First-principles data

Task: estimate the r2SCAN shifted to the HSE06 gap + spin-orbit coupling result for Cu4Bi4S9 in Pnma.
Answer: calculated excess of the optical onset over the energy gap 0.12 eV, direct absorption edge (α = 10 μm⁻¹) 1.59 eV, direct contribution to the absorption coefficient at 589 nm 29 per μm and theoretical maximum power conversion efficiency of a 0.5 μm thick solar cell from direct absorption 29.7 %

Task: estimate the DFT-r2SCAN result for TaW4Mo5 in P4/mmm.
Answer: enthalpy of formation -0.06 eV/atom

Q: What does DFT-HSE06 give for CoPSe in Pmn21?
A: The calculated energy band gap is 0.63 eV.

Task: estimate the r2SCAN+rVV10 result for BiSc6Sb5 in C2/m.
Answer: DOS(E_F) 0.15 per eV per atom

Q: What does DFT-r2SCAN give for In3IrBa in Pnma?
A: The shortest Ir–In distance is 2.65 Å and the shortest Ba–In distance is 3.46 Å.

Task: estimate the DFT-r2SCAN result for Sr3Ir2C in C2/c.
Answer: lightness in the CIE L*a*b* color space 69, redness (a*) 2, b* coordinate in CIELAB colour space 1 and metric chroma C*_ab 2

Q: What does r2SCAN+U shifted to the HSE06 gap give for MnCdPbF6 in P-31c?
A: The direct absorption edge (α = 1 μm⁻¹) is 4.63 eV, the calculated excess of the optical onset over the energy gap is 0.70 eV, the direct absorption edge (α = 10 μm⁻¹) is 6.04 eV, the direct contribution to the absorption coefficient at 589 nm is 0.00 per μm and the theoretical maximum power conversion efficiency of a 0.5 μm thick solar cell from direct absorption is 0.0 %.

Task: estimate the DFT-r2SCAN result for Cs4IrO4 in C2/m.
Answer: ⟨μ_spin(Ir)⟩ including induced moments 3 Bohr magnetons

Task: estimate the DFT-r2SCAN result for InTi2N in R-3m.
Answer: bulk elastic modulus 143 GPa

Q: What does DFT-r2SCAN give for Mg6ScY3 in P21/m?
A: The net magnetization is 0.021 T and the Fermi-level spin polarization is 8 %.

Task: estimate the r2SCAN+rVV10 result for Na2SnSe3 in P21/c.
Answer: shortest Sn–Se distance 2.49 Å and shortest Na–Se distance 2.92 Å

Task: estimate the r2SCAN+rVV10 result for C6H8Cl2CuN4 in P-1.
Answer: bulk elastic modulus 18 GPa